cubic Zr2RuRh (Fm-3m) by r2SCAN meta-GGA -> energy above the lowest-energy combination of other phases 55 meV per atom, DOS at EF 0.79 per eV per atom
orthorhombic LiBF4 (Cmcm) by r2SCAN meta-GGA -> energy above the lowest-energy combination of other phases 8 meV per atom
hexagonal NaLiBa2Bi2 (P-6m2) by r2SCAN+rVV10 -> energy above the lowest-energy combination of other phases 35 meV per atom
tetragonal NaAlSiS4 (I-4) by r2SCAN meta-GGA -> energy above the lowest-energy combination of other phases 0 meV per atom